Simulation summary

When Al2As5B4Sb (space group Cm) is calculated with TASK, the mean density of states in a window of roughly ±0.4 eV centred on E_F is 0.078 states/eV per atom.